## LaSi2 (P6/mmm)
DFT (PBEsol) results
bulk modulus: 86 GPa